AuRb2Br (Fm-3m) by PET-MAD-S 1.6 (machine-learned potential) → lowest zone-centre optic mode frequency (negative when imaginary) 55.71 cm⁻¹
ordered Mg0.75Hg0.25Te (Pm) by SevenNet-l3i5 (machine-learned potential) → lowest zone-centre optic mode frequency (negative when imaginary) 19.92 cm⁻¹